Computed values

HSE06 run on zinc-blende SiC, Sc substituting for Si, 3C polytype, charge 0, spin 1/2, about C3v symmetry, nucleus: Si with 4 C at 1.87 to 1.88 Å, 1.87 Å from the atom with the most spin, mean of 3 alike (remark: the isotropic part lacks core polarization) finished: Fermi-contact hyperfine coupling a for silicon-29 = 26.9 MHz, ²⁹Si anisotropic hyperfine parameter b (with A∥ = a + 2b) = 0.82 MHz
DD-PBE0 on HSE06 geometries run on diamond cubic Si, substitutional Al impurity adjacent to a substitutional Se impurity, charge 0, spin 1/2, about C3v symmetry, nucleus: Si with 4 Si at 2.35 to 2.36 Å, 5.81 Å from the atom with the most spin, mean of 6 alike (remark: probably depends on the cell's size; the isotropic part lacks core polarization) finished: Fermi-contact hyperfine coupling a for silicon-29 = -18.6 MHz, ²⁹Si anisotropic hyperfine parameter b (with A∥ = a + 2b) = -0.53 MHz
PBEsol on HSE06 geometries run on β-Si3N4 [P63/m], C on Si's site next to Ti on Si's site, charge -1, spin 1/2, about Cs symmetry, nucleus: Si with 4 N at 1.73 to 1.74 Å, 4.74 Å from the atom with the most spin (remark: the isotropic part lacks core polarization) finished: Fermi-contact hyperfine coupling a for silicon-29 = -11.3 MHz, ²⁹Si anisotropic hyperfine parameter b (with A∥ = a + 2b) = -0.62 MHz
HSE06 run on zinc-blende Si0.5Ge0.5, Mn substituting for Si, an ordered alloy, charge +1, spin 1, about Td symmetry, nucleus: Si with 4 Ge at 2.40 Å, 6.8 Å from the atom with the most spin, mean of 12 alike (remark: may be spin-contaminated; the isotropic part lacks core polarization) finished: Fermi-contact hyperfine coupling a for silicon-29 = -1.37 MHz, ²⁹Si anisotropic hyperfine parameter b (with A∥ = a + 2b) = 0.17 MHz
HSE06 run on tetragonal HfSiO4 [I4_1/amd], antisite Si on the Hf sublattice adjacent to interstitial H, charge 0, spin 1/2, about C1 symmetry, nucleus: Si with 3 O at 1.68 to 1.74 Å, part of the defect and with the most spin (remark: this charge is never the stable one; the isotropic part lacks core polarization) finished: Fermi-contact hyperfine coupling a for silicon-29 = -2046 MHz, ²⁹Si anisotropic hyperfine parameter b (with A∥ = a + 2b) = -57.0 MHz